Computed values

clean Co(0001), O atom (in C5MoO5; bonded to C; one of 3 alike) of the adsorbed product of the step Mo(CO)6 → Mo(CO)5* + CO*, surface coverage 1.19 nm⁻² by r²SCAN+rVV10 (remark: the product may have lower forms) => O-C bond distance 1.14 Å, perpendicular height above the outermost heavy atom of the adsorbate-free substrate 3.6 Å
Mo(110), with half a layer of O in threefold hollows (2×1), O atom (in C11H19O2; bonded to C, and to 2 Mo of the surface; one of 2 alike) of reacted 2,2,6,6-tetramethyl-3,5-heptanedione (enol) (split into C11H19O2 (on Mo) and H (on O)), coverage 0.55 per nm² by r²SCAN+rVV10 (remark: other products may be lower) => O-C bond distance 1.30 Å, minimum adsorbate–substrate bond length d(O–Mo) 2.19 Å, O-Mo bond length to surface (max) 2.27 Å, perpendicular height above the outermost heavy atom of the adsorbate-free substrate 0.6 Å
hydroxylated monoclinic HfO2(001) surface (7.6 bridging OH/nm²), O atom (in CHO2; bonded to C, and to Hf of the surface) of reacted HCOOH (split into CHO2 (on Hf) and H (on O)), surface coverage 0.95 nm⁻² by r²SCAN+rVV10 (remark: other products may be lower) => O-C bond distance 1.27 Å, d(O–Hf_surf) 2.18 Å, perpendicular height above the outermost heavy atom of the adsorbate-free substrate 0.9 Å
bare cubic TaN(100), distorted, O atom (bonded to C, and to Ta of the surface) of intact adsorbed acetone, coverage 0.65 per nm² by r²SCAN+rVV10 (remark: the thin slab distorts; the surface is metastable, as it has a lower form) => O-C bond distance 1.49 Å, d(O–Ta_surf) 1.91 Å, perpendicular height above the outermost heavy atom of the adsorbate-free substrate 1.4 Å
amorphous Ta2O5 with 4.7 OH groups/nm², O atom (in C6H15O3Ti; bonded to C and Ti; one of 2 alike) of the adsorbed product of the step O-Ti(OiPr)3* + H2O → O-Ti(OH)(OiPr)2* + iPrOH (earlier: Ti(OiPr)4 binds at O-H and loses OiPr as iPrOH), surface coverage 0.79 nm⁻² by r²SCAN+rVV10 (remark: one small patch, and a learned potential made the glass; the surface is metastable, as it has a lower form; the product may have lower forms) => O-C bond distance 1.43 Å, O-Ti bond distance 1.83 Å, perpendicular height above the outermost heavy atom of the adsorbate-free substrate 0.1 Å
β-Si3N4 (0001) facet functionalized with NH2 at 6.0/nm² and NH at 6.0/nm², O atom (in a molecule with no bond to the surface; bonded to C; accepting an H bond from N, accepting an H bond from O) of intact adsorbed 2,2,6,6-tetramethyl-3,5-heptanedione (enol), surface coverage 0.67 nm⁻² by r²SCAN+rVV10 => O-C bond distance 1.26 Å, H-bond distance as acceptor, measured to the H on the donor N 2.23 Å, H-bond distance as acceptor, measured to the H on the donor O 1.48 Å, perpendicular height above the outermost heavy atom of the adsorbate-free substrate 3.1 Å
hydroxylated α-Al2O3(0001), with 15.3 bridging OH per nm², O atom (in C5O5W; bonded to C; 2.8 Å above the adsorbate-free surface's top heavy atom; one of 4 alike) of the adsorbed product of the step W(CO)6 → W(CO)5* + CO, coverage 0.73 per nm² by r²SCAN+rVV10 (remark: the product may have lower forms) => O-C bond distance 1.15 Å
Ir(111) with a quarter monolayer of O adsorbed at fcc hollows in a (2×2) pattern, O atom (bonded to C, and to Ir of the surface) of intact adsorbed EtCOOH, surface coverage 0.98 nm⁻² by r²SCAN+rVV10 (remark: at best metastable, as a reacted form is lower) => O-C bond distance 1.24 Å, d(O–Ir_surf) 2.11 Å, perpendicular height above the outermost heavy atom of the adsorbate-free substrate 0.9 Å
dimerized (100) face of Si0.5Ge0.5, each dimer carrying OH on its silicon atom and H on its germanium atom, with the OH groups zigzagging from side to side along the row, O atom (in C5H2F6O2; bonded to C, and to Si of the surface; accepting an H bond from O) of reacted hexafluoroacetylacetone (enol) (inserted into a surface Ge-Si bond), surface coverage 0.82 nm⁻² by r²SCAN+rVV10 (remark: one random arrangement of the alloy; other products may be lower) => O-C bond distance 1.42 Å, d(O–Si_surf) 1.67 Å, H-bond distance as acceptor, measured to the H on the donor O 1.86 Å, perpendicular height above the outermost heavy atom of the adsorbate-free substrate -0.2 Å
amorphous InGaZnO4 with 6.9 OH groups/nm², O atom (in C4H11O3Si; bonded to C and Si) of the adsorbed product of the step O-Si(OEt)3* + H2O → O-Si(OH)(OEt)2* + EtOH (earlier: Si(OEt)4 binds at O-H and loses OEt as EtOH), surface coverage 0.86 nm⁻² by r²SCAN+rVV10 (remark: one small patch, and a learned potential made the glass; the surface is metastable, as it has a lower form; the product may have lower forms) => O-C bond distance 1.43 Å, O-Si bond distance 1.63 Å, perpendicular height above the outermost heavy atom of the adsorbate-free substrate 1.7 Å
bare C54-TiSi2(001), O atom (bonded to C and Si, and to Ti of the surface) of intact adsorbed SiMe3(OMe), coverage 0.64 per nm² by r²SCAN+rVV10 (remark: the thin slab distorts; the surface is metastable, as it has a lower form; at best metastable, as a reacted form is lower; a bond of the surface opens) => O-C bond distance 1.46 Å, O-Si bond distance 1.72 Å, d(O–Ti_surf) 2.16 Å, perpendicular height above the outermost heavy atom of the adsorbate-free substrate 2.3 Å
4H-SiC (space group P63mc), Sc on Si's site next to interstitial O, 4H polytype, charge 0, Cs symmetry by r2SCAN => oxygen–carbon bond distance in the defect center 1.365 Å, total spin magnetic moment 1 Bohr magnetons